Simulation summary

Formula  Case  Functional  Effective coordination number around Ga  Average bond distance of Ga to its bonded neighbors [angstrom]  Effective coordination number around Nd  Average bond distance of Nd to its bonded neighbors [angstrom]  Effective coordination number around N  Average bond distance of N to its bonded neighbors [angstrom]
sphalerite-type GaN with Nd occupying 25% of the cation sublattice  stress-free, one quasi-random Ga36Nd12N48 cell  r2SCAN+rVV10  4.0  1.972  4.0  2.306  3.5  1.998